Calculated properties

Q: What does r²SCAN give for AlAu2BSe4 [I-4]?
A: The density is 7.210 g/cm³, the mean distance to the nearest neighbour is 2.257 Å, the lattice constant a is 5.744 Å, the lattice constant c is 10.44 Å and the mean distance from the Au site to its 4 nearest neighbours is 2.613 Å.

Task: estimate the r2SCAN+SOC result for TaVN2 [P321].
Answer: formation energy -1.25 eV/atom

Q: What does r²SCAN give for Rb2ZrBr6 [Fm-3m]?
A: The formation energy is -1.99 eV/atom.

Q: What does r²SCAN give for Al3BSb2As2 [Amm2]?
A: The volume is 23.5 Å³/atom.